Simulation summary

## LiCd2InTe4 (I-42m), Sn substituting for In, 1 in 4
PBEsol+D3 results
remark: doubtful
net spin magnetisation per cell: 0.452 Bohr magnetons
largest on-site spin moment: 0.088 Bohr magnetons